| Crystal | System | Functional | Remark | Result |
|---|---|---|---|---|
| amorphous indium gallium oxide with an atomic In:Ga ratio of 3:1 | O atom (of a hydroxyl; neighbours Ga at 1.97 Å (which has 5 O), In at 2.13 Å (4 O), In at 2.60 Å (6 O); H at 0.988 Å; 0.99 Å from the defect) at interstitial H (charge +1; as a hydroxyl; nearest metals Ga at 2.5 Å, In at 2.6 Å, In at 2.9 Å, In at 3.0 Å and In at 3.1 Å) | r2SCAN | not checked against measurements; a learned potential made the glass; without the cell's charged background, about 0.2 eV higher per unit of positive charge; with the core hole its sign may differ | initial-state O 1s core-level binding energy shift relative to the O average in the defect-free film 1.31 eV; initial-state O 1s core-level binding energy shift relative to the same atom in the defect-free structure 1.62 eV |
| bare amorphous InGaZnO4 | band of the Ga-O stretch of O bonded to Al and Ga (mixed with the Al-O stretch of O bonded to Al and Ga; one mode per cell) at the reacting site after the step AlMe2* → AlMe* + Me* (earlier: AlMe3 monomer dissociates at its bond to Me), 1.2 nm² cell | r2SCAN+rVV10 | one small patch, and a learned potential made the glass; the product may have lower forms | mean bond length ⟨r⟩ of the stretching bonds 1.790 Å; Cartesian force constant of the bonded pair projected onto the bond axis 18.6 eV/Å²; fraction of the band's vibrational character from the assigned motion 48 % |